| compound | space group | system | functional | result |
|---|---|---|---|---|
| BaSr3Ni4Si4 | I4mm | +0.75% biaxial strain in the (100) plane | HSE06 | density of states N(E) averaged over approximately EF ± 0.4 eV 0.519 states/eV per atom; E_strain 0.605 meV/atom; mean in-plane stress (negative in compression) 0.498 GPa |
| barium cobalt palladium nitride Ba2CoPdN | P4/mmm | - | SG4 | density of states N(E) averaged over approximately EF ± 0.4 eV 0.500 states/eV per atom |
| Hf-Ag-Cu-Ni compound Hf8Ag2CuNi | I4/mmm | - | PBEsol | density of states N(E) averaged over approximately EF ± 0.4 eV 0.596 states/eV per atom; polycrystalline shear modulus in the Voigt-Reuss-Hill approximation 60.24 GPa; Young's modulus E in the Hill approximation 156.7 GPa; Γ-point frequency of the computational cell's topmost phonon branch 167.0 1/cm; VRH Poisson's ratio 0.301; polycrystalline longitudinal sound velocity 4.034 km s⁻¹ |
| palladium platinum telluride PdPtTe2 | C2/m | - | r2SCAN | density of states N(E) averaged over approximately EF ± 0.4 eV 0.490 states/eV per atom; Γ-point frequency of the computational cell's topmost phonon branch 157.5 1/cm; energy relative to the composition-weighted average of PdTe and PtTe in their P63/mmc forms -20.43 meV/atom |
| Mo2Ru2CoIrSi6 | Fmm2 | shear strain of +1.2% between the [010] and [001] directions | HISS | density of states N(E) averaged over approximately EF ± 0.4 eV 0.291 states/eV per atom; E_strain 0.341 meV/atom; tangential stress 0.618 GPa |
| Zr7TiN4 | Imm2 | - | PBEsol | density of states N(E) averaged over approximately EF ± 0.4 eV 0.527 states/eV per atom; polycrystalline shear modulus in the Voigt-Reuss-Hill approximation 87.50 GPa; Young's modulus E in the Hill approximation 227.4 GPa; Γ-point frequency of the computational cell's topmost phonon branch 564.7 1/cm; energy relative to the composition-weighted average of Zr2N and Ti2N in their P42/mnm forms 25.19 meV/atom; VRH Poisson's ratio 0.300 |
| Ta-V-Ir-Al compound TaVIr6Al4 | I4/mmm | under uniaxial strain of +1.2% in the [001] direction | LDA | density of states N(E) averaged over approximately EF ± 0.4 eV 0.377 states/eV per atom |
| FeAlGe | P4/nmm | - | PBEsol | density of states N(E) averaged over approximately EF ± 0.4 eV 0.660 states/eV per atom |
| Mo-Co-Al compound MoCo3Al2 | P4/mmm | - | PBEsol | density of states N(E) averaged over approximately EF ± 0.4 eV 0.572 states/eV per atom; Γ-point frequency of the computational cell's topmost phonon branch 424.7 1/cm |
| titanium nickel silicide TiNi6Si4 | P-6m2 | - | r2SCAN | density of states N(E) averaged over approximately EF ± 0.4 eV 0.505 states/eV per atom |
| ordered Zr0.5Ti0.5TaMo3 | Amm2 | - | LDA | density of states N(E) averaged over approximately EF ± 0.4 eV 0.870 states/eV per atom |
| Y-La-Pd-Pt compound Y2La4Pd3Pt3 | I4/mmm | at the lattice parameters of Ca2La4Pd3Pt3 | PBEsol | density of states N(E) averaged over approximately EF ± 0.4 eV 0.773 states/eV per atom |
| Mg-Sc-Co-Ni compound MgScCoNi3 | R3m | - | vdW-DF2 | density of states N(E) averaged over approximately EF ± 0.4 eV 1.000 states/eV per atom; electron spin polarization in an energy window around EF -39.42 %; max. atomic spin moment ms 0.965 μ_B |
| La2SbSe | C2/m | - | r²SCAN+D3(BJ) | density of states N(E) averaged over approximately EF ± 0.4 eV 0.444 states/eV per atom |
| ScCuAl2 | C2/m | - | PBEsol | density of states N(E) averaged over approximately EF ± 0.4 eV 0.519 states/eV per atom; Γ-point frequency of the computational cell's topmost phonon branch 373.6 1/cm |
| MoC | P21/m | - | PBEsol | density of states N(E) averaged over approximately EF ± 0.4 eV 0.477 states/eV per atom; Γ-point frequency of the computational cell's topmost phonon branch 638.2 1/cm |